CrOF3 in P4_1, neutral missing F atom (V_F) (site 2 of 3), periodic cell with 40 atoms
functional: r2SCAN meta-GGA
remark: doubtful: two programs disagree under PBEsol
highest spin magnetic moment among all atomic sites: 1.628 Bohr magnetons

Ba3ScHf2O9 in P-3m1, Sn substitutional on Hf (Sn_Hf), 1 out of 4
functional: vdW-DF-C09
DOS near E_F (about ±0.4 eV): 0.592 states/eV per atom

Cu2In in Cmcm, neutral O at an interstitial site (O_i), periodic cell with 36 atoms
functional: SG4
DOS near E_F (about ±0.4 eV): 0.284 states/eV per atom

WMo5N3 in P3m1
functional: r2SCAN+SOC
DOS near E_F (about ±0.4 eV): 0.551 states/eV per atom

Ba4As in Pm-3m
functional: DFT (PBEsol)
B_0: 17 GPa

Ti2PbN in R-3m
functional: DFT-LDA
DOS near E_F (about ±0.4 eV): 0.634 states/eV per atom

WIr2Ga in P4/mmm
functional: PET-OMAD-S (machine-learned potential)
remark: without LO-TO splitting
ω_max(Γ): 233 1/cm

YScRhPt(110) surface in P4mm, d_slab = 7.0 Å
functional: HSE12s
remark: doubtful: it includes the strain energy of another functional's geometry
surface energy per unit area: 1.26 J/m^2

Cu2GeTe3 in P1, neutral Te antisite on the Ge site (Te_Ge) (site 1 of 4), periodic cell with 24 atoms
functional: HSE06 hybrid DFT
DOS near E_F (about ±0.4 eV): 0.165 states/eV per atom

Zr4AuAg(110) surface in P4/mmm, d_slab = 4.6 Å
functional: r2SCAN+D3(BJ)
work function: 4.00 eV

VAu3(0001) surface in P6_3/mmc, d_slab = 9.2 Å
functional: MS-PBEl
remark: not the ground state
DOS near E_F (about ±0.2 eV): 0.737 states/eV per atom
spin polarization near the Fermi level: 49.89 %
highest spin magnetic moment among all atomic sites: 2.529 Bohr magnetons

B2 RuAl in Pm-3m, Mg substitutional on Al (Mg_Al), 1 out of 16
functional: r2SCAN+SOC
DOS near E_F (about ±0.4 eV): 0.781 states/eV per atom

rutile-type IrO2, neutral missing Ir atom (V_Ir), Ir-rich environment, 24 atoms per supercell
functional: r2SCAN meta-GGA
ΔE_f: 3.93 eV

pyrite-type PtN2, Rh substitutional on Pt (Rh_Pt), 1 out of 16
functional: r2SCAN meta-GGA
remark: doubtful
substitution energy E_sub: -0.15 eV

Ba3LaSn2O9 in P-3m1, Al substitutional on Sn (Al_Sn), 1 out of 4
functional: r2SCAN meta-GGA
lattice parameter a: 5.983 Å
c: 7.484 Å
avg. dopant–NN distance (6 neighbors): 1.937 Å
relative change in mean atomic volume: -2.631 %

Zr2N2S(11-20) surface in P-3m1, d_slab = 7.2 Å
functional: DFT (PBEsol)
electron affinity (EA): 3.41 eV